Computed values

formula & symmetry & case & lab value & method & remark & result \\
\hline
SnGe$_{3}$ & P3m1, No. 156 & - & - & PBE0 & - & theoretical band gap 0.00 eV \\
HfCl$_{4}$ & P2/c, No. 13 & uniaxially strained by -3% along [001] & - & PBE+D3(BJ) & doubtful & hole mass (harmonic mean over directions) 2.411 m_e \\
YSbTe$_{4}$ & P$\bar{6}$m2, No. 187 & at a pressure of 1.5 GPa & - & DFT (PBE) & - & density of states within about 0.2 eV of the Fermi level 0.571 states/eV per atom \\
ZrCo2 & Fd-3m & - & - & revTPSS & - & density of states within about 0.2 eV of the Fermi level 1.225 states/eV per atom \\
AgCuIn$_{2}$ & P3m1, No. 156 & - & - & DFT (LDA) & - & density of states within about 0.2 eV of the Fermi level 0.357 states/eV per atom; mean Fermi velocity 9.024 10⁵ m/s \\
CsPbClI$_{2}$ & Pmmm, No. 47 & at a pressure of 3 GPa & - & PET-OMAD-S (machine-learned potential) & - & volume 36.7 Å³/atom \\
hexagonal diamond (C) & - & - & C (diamond, Fd-3m): electron mass = 0.386 m_e (single crystal, conductivity, time-resolved cyclotron resonance) & revPBE+D3(BJ) & - & mean electron mass 0.36 m_e \\
NiAs-type CrTe & - & moments aligned ferromagnetically & CrTe (NiAs type, P63/mmc): ordered moment = 2.45 μB (for Cr) & hybrid DFT (HSE06) & - & largest spin moment on one atom 3.973 μB \\
CsRbSiBrI5 & Imm2 & +0.8% biaxial strain in the (001) plane & - & GLLB-SC & - & mean electron mass 0.37 m_e \\
CdHgI$_{4}$ & P$\bar{4}$m2, No. 115 & - & - & PBE+D3(BJ) & - & hole mass (harmonic mean over directions) 0.547 m_e; shear modulus (Hill average) 5.54 GPa; Young's modulus (Hill average) 14.66 GPa; elastic constant C11 30.22 GPa; elastic constant C12 4.61 GPa \\
BaNCSCl & P2$_{1}$/m, No. 11 & uniaxially strained by -1.5% along [010] & - & HSE06@PBE & - & theoretical band gap 5.31 eV \\
Cu$_{2}$In$_{3}$Sn & Amm2, No. 38 & at a pressure of 4.5 GPa & - & PET-OMat-S (machine-learned potential) & - & volume 19.9 Å³/atom \\
InP & - & - & formation enthalpy = -22 kcal/mol (sphalerite, 298 K) & DFT (PBEsol) & - & energy of formation -0.21 eV/atom \\
Ge$_{2}$Si & Fm$\bar{3}$m, No. 225 & - & - & DFT (PBE) & - & volume 20.1 Å³/atom \\
Ti4Ta3VC8 & C2/m & - & - & DFT (LDA) & doubtful: it includes the strain energy of another functional's geometry & energy of formation -0.86 eV/atom \\
matlockite (PbFCl) & P4/nmm & +3% biaxial strain in the (001) plane & - & GLLB-SC & - & hole mass (harmonic mean over directions) 1.783 m_e \\